r2SCAN predicts that MgCdZnCuO4 (Pm, No. 6) (remark: doubtful: it includes the strain energy of another functional's geometry) has an energy of mixing from MgCdZn2O4 and MgCdCu2O4 in the Pm structure of 13.02 meV/atom.